Ga$_{8}$As$_{7}$P (F-43m), Ga vacancy defect (Vac$_{\mathrm{Ga}}$), site 16e at 0.13 0.13 0.13
functional: r²SCAN with HSE06 band edges
(-2/-3) CTL above the VBM: 0.73 eV
(-2/-3) CTL below the CBM: 0.76 eV

GeS2 (P42/nmc), Al on Ge's site
functional: r²SCAN+rVV10 with HSE06 band edges
remark: further charges may be stable
(0/-1) CTL above the VBM: 0.78 eV
(0/-1) CTL below the CBM: 1.48 eV